- TaTi3C4 (space group Cmmm): LDA+SOC density of states N(E) averaged over approximately E_F ± 0.2 eV 0.251 states/eV per atom
- Sr2CaBN3 (space group P4/mmm, no. 123): GGA-PBEsol (remark: without LO-TO splitting) highest optical phonon frequency at Γ 1682 cm^-1
- ordered Ta0.2Nb0.8N (space group Amm2, no. 38): GGA-PBEsol E_f -1.33 eV/atom
- MoPtAl2 (space group P4/mmm), -2% biaxial strain in the (001) plane: HSE06 hybrid DFT computed electronic band gap 0.00 eV
- Hf2CrIn (space group P4/mmm), +0.8% uniaxial strain along [100]: HSE03+SOC density of states N(E) averaged over approximately E_F ± 0.2 eV 0.407 states/eV per atom, ⟨v_F⟩ 4.026 10⁵ m/s, energy relative to the unstrained structure 0.639 meV atom⁻¹, uniaxial stress (tension positive) 1.294 GPa
- Ti3MoC4 (space group R-3m, no. 166): SevenNet-0 (machine-learned potential) bulk elastic modulus 277 GPa
- Cr2Mn3Al (space group P4/mmm, no. 123): r2SCAN meta-GGA cell parameter a 2.809 Å, c 8.530 Å, mass per unit volume 7.298 g/cm³, nearest-neighbor distance averaged over all atoms 2.397 Å, distance from chromium to the closest atom in its first coordination shell 2.349 Å, longest center-to-vertex distance in the Cr coordination polyhedron 2.453 Å
- RbNa2Sc3Se6 (space group Cm): r2SCAN meta-GGA average distance from the Rb site to its 6 nearest neighbors 3.222 Å
- Sr3Ag2Mg2P4 (space group P-3m1), +2% biaxial strain in the (10-10) plane: GGA-PBEsol energy relative to the unstrained structure 6.530 meV atom⁻¹, average of the two in-plane principal stresses (tension taken as positive) 2.235 GPa
- Cd5HgSe4Te2 (space group P3m1): r²SCAN-L E_f -0.55 eV/atom
- K2HfTeO6 (space group Fm-3m), -1.2% uniaxial strain along [001]: r2SCAN meta-GGA mass per unit volume 6.265 g/cm³, nearest-neighbor distance averaged over all atoms 2.112 Å, distance from oxygen to the closest atom in its first coordination shell 1.908 Å, longest center-to-vertex distance in the O coordination polyhedron 2.083 Å, ⟨ε_⊥⟩ 0.185 %
- ordered Cd0.2Hg0.4Zn0.4Te (space group R3m, no. 160): PET-MAD-S 1.6 (machine-learned potential) VRH shear modulus G 16.73 GPa, Young's modulus E in the Hill approximation 44.25 GPa, c11 65.88 GPa, c12 29.05 GPa, c13 26.91 GPa, c33 77.63 GPa